Calculated properties

At the r2SCAN+U+rVV10 level, CsMnMoCl6 (P312, trigonal) shows a magnetization of 0.33 T.
According to r2SCAN+U, Ag6Cu3F14 (P1) has a magnetization of 0.19 T and a P(EF) of -100 %.
According to r2SCAN meta-GGA, Eu3Sb5O12 (I-43m, cubic) has a magnetization of 0.65 T.
According to r2SCAN+U+rVV10, KCdCo2Br8 (P1, triclinic) has a magnetization of 0.20 T and a P(EF) of 48 %.
At the r2SCAN meta-GGA level, Sc5Sn2As (I4/mcm, tetragonal) shows a magnetization of 0.16 T and a P(EF) of 62 %.
At the r2SCAN meta-GGA level, tetragonal Sr3Ru2O7 shows a magnetization of 0.30 T and a P(EF) of -84 %.
At the r2SCAN meta-GGA level, Sc5AlSb2 (I4/mcm, tetragonal) shows a magnetization of 0.25 T and a P(EF) of 10 %.
According to r2SCAN meta-GGA, Na3Ti2VSe6 (C2/m) has a magnetization of 0.18 T.
According to r2SCAN meta-GGA, YSc2Mg2 (Cmcm, orthorhombic) has a magnetization of 0.12 T and a P(EF) of -6 %.
At the r2SCAN meta-GGA level, Mn3Co2RuAs3 (Amm2, orthorhombic) shows a magnetization of 1.19 T and a P(EF) of 13 %.
At the r2SCAN+rVV10 level, Li4Ba2InBi3 (P-4m2, tetragonal) shows a magnetization of 0.032 T and a P(EF) of 16 %.
According to r2SCAN+U+rVV10, Mn3PtO8 (R-3m) has a magnetization of 0.81 T.
At the r2SCAN meta-GGA level, WCo5Ga4 (P4/mmm, tetragonal) shows a magnetization of 0.006 T and a P(EF) of 6 %.
According to r2SCAN meta-GGA, RaAgF6 (R-3m, rhombohedral) has a magnetization of 0.093 T and a P(EF) of 100 %.
At the r2SCAN meta-GGA level, Ti3IrPtIn3 (P-6) shows a magnetization of 0.004 T and a P(EF) of -3 %.
At the r2SCAN meta-GGA level, U2Ti3Si4 (P2_1/c, monoclinic) shows a magnetization of 0.035 T and a P(EF) of 1 %.
According to r2SCAN+rVV10, Ba2CdUS5 (Cmc2_1, orthorhombic) has a magnetization of 0.097 T.
At the r2SCAN meta-GGA level, HfTi2Pd9 (P4/mmm) shows a magnetization of 0.012 T and a P(EF) of 47 %.
At the r2SCAN meta-GGA level, V2FeNi (P4/mmm, tetragonal) shows a magnetization of 0.40 T and a P(EF) of 21 %.
According to r2SCAN+U, CrSnO2 (P6_3/mmc, hexagonal) has a magnetization of 0.65 T and a P(EF) of 2 %.
At the r2SCAN+rVV10 level, BaAuAmSe3 (Cmcm, orthorhombic) shows a magnetization of 0.43 T and a P(EF) of 100 %.
According to r2SCAN meta-GGA, O3-type NaCrS2 has a magnetization of 0.49 T.
At the r2SCAN meta-GGA level, MgPd14Cu (Amm2, orthorhombic) shows a magnetization of 0.19 T and a P(EF) of -55 %.
At the r2SCAN meta-GGA level, thiospinel CuFeCr4S8 shows a magnetization of 0.34 T. When Fe0.5Cu0.5Cr2S4 (alloy, cation-ordered spinel, F-43m) is measured, the saturation moment per atom is 0.247 μB (298 K, room temperature, not low-temperature saturation, vibrating sample magnetometer).
At the r2SCAN meta-GGA level, Zr6Rh7Al16 (Fm-3m, cubic) shows a magnetization of 0.061 T and a P(EF) of -9 %.
At the r2SCAN meta-GGA level, Pd8PtCu2 (C2/m, monoclinic) shows a magnetization of 0.11 T and a P(EF) of -11 %.
According to r2SCAN meta-GGA, Pu4C2Cl5 (Immm, orthorhombic) has a magnetization of 0.51 T and a P(EF) of 85 %.
At the r2SCAN meta-GGA level, V4GaC2Sb (P-6m2, hexagonal) shows a magnetization of 0.11 T and a P(EF) of -2 %.
According to r2SCAN meta-GGA, Ca12Ni6Ga (Im-3, cubic) has a magnetization of 0.058 T and a P(EF) of -28 %.
According to r2SCAN meta-GGA, Np2Mo3Si4 (P21/c) has a magnetization of 0.52 T and a P(EF) of 5 %.
At the r2SCAN+rVV10 level, CsRbNbI6 (C2, monoclinic) shows a magnetization of 0.027 T.
According to r2SCAN+U, Cs2SrCoF6 (Fm-3m, cubic) has a magnetization of 0.20 T.